| Formula | Method | Shortest adsorbate-to-substrate H–Sc bond distance [Å] | H–H bond length in the adsorbate [Å] |
|---|---|---|---|
| H2 on Al/Sc-terminated Al3Sc(111) | rev-vdW-DF2 | 2.18 | 0.78 |